Simulation summary

At the RPBE//r2SCAN+rVV10 level, the reaction O-SiH3* + O3 → O-SiH2(OOOH)* (oxidant's insertion; following O-H* + SiH3(NiPr2) → O-SiH3* + HNiPr2; the grafted Si is bonded to one O of the surface) on α-cristobalite SiO2(101) with 4.9 Q3 silanols (single Si-OH) per nm² (1.63 nm² surface cell) (remark: not checked against measurements) shows an adsorption energy before reaction (negative if bound) of 0.06 eV and an energy of reaction, from isolated reactants to product of -3.02 eV.
At the HSE06 + one-dimensional multiphonon theory level, a monovacancy (Vac_C) in diamond (C) (N↑ − N↓ equivalent to 0 μB at q = +2 and 1 μB at q = +1) (remark: such values missed their lab check badly, and real capture can be far faster) shows a direct multiphonon hole capture cross-section at 300 K, charge state +1 of 3.1e-19 cm², a direct multiphonon hole capture cross-section at 150 K, charge state +1 of 3.7e-20 cm², a direct multiphonon hole capture cross-section at 450 K, charge state +1 of 8.1e-19 cm², a hole trapping coefficient at 300 K via direct multiphonon emission, trap charge state +1 prior to capture of 4.6e-12 cm³/s and a local Arrhenius activation energy of the cross-section for capturing a hole at charge +1, near 300 K of 0.07 eV.
At the r²SCAN level, an O atom (bonded to 4 In; 3.50 Å from the defect) at an O vacancy (charge +2; the missing O was bonded to 4 In; nearest metals In at 2.1 Å, In at 2.4 Å, In at 2.5 Å, In at 2.6 Å and Zn at 3.7 Å) in a-InGaZnO (In:Ga:Zn = 5:1:3) (remark: such values missed their lab check; a learned potential made the glass) shows a ¹⁷O C_Q of -0.70 MHz and an electric field gradient asymmetry parameter of 0.60.
At the PBEsol ΔSCF on r2SCAN+rVV10 geometries level, an F atom (in F4W; bonded to W) of the adsorbed product of the step WF5* → WF4* + F* (earlier: WF6 dissociates at its bond to F) on bare Mo(110) (coverage 0.89 per nm²) (remark: not checked against measurements; the product may have lower forms) shows a F 1s CLS vs. W-bonded F in gas-phase WF6 (WF of the adsorbate-free surface added) of -3.86 eV.
At the rev-vdW-DF2 level, adsorbed layer of O atoms on Si-terminated C54-TiSi2(111) (surface cell area 1.36 nm²) (remark: the surface itself rearranges; lies above a mixture of thinner and denser layers in rev-vdW-DF2; may be far too high, as forms that rebuild the surface were set aside) shows a Φ at 15.4 adsorbates per nm² of 6.01 eV and a q_Bader per adsorbate (average, 15.4 nm⁻²) of -1.53 e.
According to ωB97X-D3(BJ), gaseous SiHMe2⁻ (singlet, anion of: hydridodimethylsilicon) has a centre-to-ligand Si–H distance of 1.547 Å, a centre-to-ligand Si–C distance of 1.956 Å, a θ_C-Si-C of 98 deg and a C–Si–H valence angle of 97 deg.
At the DD-r2SCAN level, Li on Hf's site in monoclinic HfO2 [P21/c] (net spin 1 μB at charge 0 and 0 μB at charge -1) (remark: such barriers missed their lab check, and real ones can be far lower) shows a classical electron trapping barrier from configuration-coordinate potential energy curves, defect charge 0 before capture of 1.69 eV and an electron capture barrier from Marcus theory (initial charge state 0) of 1.53 eV.
At the r²SCAN level, regular O site near the interface between amorphous In3GaZn2O8 and amorphous Al2O3 on top of it (2.0 Å into the amorphous Al2O3 from interface 1, total charge +1, reaction: O-H → H on another O, sought towards the channel's middle) (remark: one path at one site in one model; not checked against measurements) shows an activation energy of the forward reaction of 1.77 eV, a backward barrier of 1.02 eV and an EFS − EIS of 0.75 eV.
According to ωB97M-V//ωB97X-D3(BJ), the gas-phase dissociative electron attachment e⁻ + HfCp2Cl → HfCpCl + Cp⁻ (remark: not checked against measurements; a ground state's spin is unsure; spin-contaminated) has a 0 K thermochemical limit for the reaction of 2.74 eV.
At the r2SCAN+rVV10 level, polar orthorhombic (Pca21) Hf0.5Zr0.5O2 with Sc on 6.25% of the cation sites and compensating vacancies on 1.56% of the O sites ((111) film at 0% biaxial strain, one quasi-random Hf15Zr15Sc2O63 cell, uniform polarization reversal with oxygen crossing the cation planes, through Pbcm) (remark: this method missed its lab check; real films switch at far lower fields) shows an Ec (intrinsic, max. path slope, forward) of 17.3 MV/cm and a backward intrinsic coercive field (maximum-slope estimate from the switching path) of 16.7 MV/cm.
At the CCSD(T)//ωB97X-D3(BJ) level, the gas-phase dissociative electron attachment e⁻ + SnMe3I → SnMe3 + I⁻ (remark: not checked against measurements) shows a 0 K thermochemical limit for the reaction of 0.10 eV.
At the scalar-relativistic r2SCAN level, a neutral Ba atom interacting with a neutral W atom in vacuum (lowest state found, E(AB) − E(A) − E(B)) (remark: not checked against measurements; lacks spin-orbit coupling, which matters here) shows an energy relative to the separated atoms at R = 1.2 Å of 132.9 eV, an energy relative to the separated atoms at R = 1.3 Å of 86.72 eV, an energy relative to the separated atoms at R = 1.4 Å of 56.76 eV, an energy relative to the separated atoms at R = 1.5 Å of 36.71 eV, an energy relative to the separated atoms at R = 1.6 Å of 23.11 eV and an energy relative to the separated atoms at R = 1.8 Å of 8.337 eV.
At the LDA on r2SCAN+rVV10 geometries level, a short-circuited Cu(111)/HfO2(001)/Cu(111) capacitor with a polar Pca2_1 film (thickness 8 cation planes, fcc-Cu strained in plane to the ferroelectric, atomically sharp interfaces, monodomain, polarization with respect to the cubic fluorite phase) (remark: not checked against measurements; the electrode is strained by up to 5.3%) shows an out-of-plane electric field Ez inside the film (negative if antiparallel to P) of 1.1 MV/cm.
According to RPBE//rev-vdW-DF2, the reaction CoO(acac)* → Co(acac)* + O* on Co(0001) (acac: acetylacetonate) (remark: this method puts whole depositions too far uphill) has a reaction energy for separately adsorbed reactants and products of 0.94 eV.
According to LC-ωPBE-D3(BJ)/SMD//B3LYP-D4, OH⁻ attack on Si(CH3)3-OSi(CH3)3 in aqueous solution with Si–O bond cleavage (associative attack at 1 molar etchant, with 3 more water molecules included explicitly) (remark: this method missed its lab check) has a Gibbs energy of activation at 25 °C taken as the largest increase from the reactants or any preceding minimum of 93.4 kJ mol⁻¹ and a base-10 logarithm of the per-bond Eyring rate in s⁻¹ at 25 °C and an etchant concentration of 1 mol L⁻¹ of -3.6.
At the HISS level, the C interstitial (C_i) in 2H-AlN (N↑ − N↓ equivalent to 1 μB at q = +1 and 2 μB at q = 0) (remark: the spin is unsure; this method missed its lab check) shows a (0/+1) donor level above the valence band of 3.26 eV and a (0/+1) donor level below the conduction band of 3.36 eV.